Computed values

1. rock-salt MgO, Ga–Li defect pair (Ga_{Mg}–Li_{Mg}), charge -1, spin 1/2, about C2v symmetry, nucleus: Mg with 6 O at 2.07 to 2.14 Å, 4.09 Å from the atom with the most spin, mean of 2 alike: HSE06 (remark: this charge is never the stable one; the isotropic part lacks core polarization) smallest-magnitude principal value of the ²⁵Mg hyperfine tensor -6.19 MHz, intermediate-magnitude principal value of the ²⁵Mg hyperfine tensor -6.19 MHz, principal value of A(²⁵Mg) with the greatest magnitude -7.07 MHz